crystal	system	theory	remark	shift of the onset of the O K-edge absorption (relative to the same atom without the defect) [eV]	shift of the centroid of the O K-edge absorption (relative to the same atom without the defect) [eV]
a-InGaZnO₄ (low density, 4.75 g/cc)	O atom (of a hydroxyl; neighbours Ga at 1.81 Å (which has 4 O), Zn at 1.98 Å (4 O); H at 0.966 Å; 0.97 Å from the defect) at interstitial H (charge +1; as a hydroxyl; nearest metals Ga at 2.4 Å, Zn at 2.6 Å, Ga at 3.2 Å, In at 3.2 Å and Ga at 3.4 Å)	r2SCAN with a full core hole	such values missed their lab check; a learned potential made the glass; includes a lasting rearrangement of the glass	2.19	0.93